potassium platinum telluride (K₂PtTe₂) (space group C2/m, monoclinic), neutral Pt vacancy defect, supercell size: 35 atoms, reference: pure elements by r²SCAN → formation energy 2.10 eV
Sn3Ge7Si2 (space group P3m1), neutral Ge vacancy (site 2 of 7), 36-atom cell, from the pure elements by vdW-DF-cx (remark: doubtful: it includes the strain energy of another functional's geometry) → formation energy 1.60 eV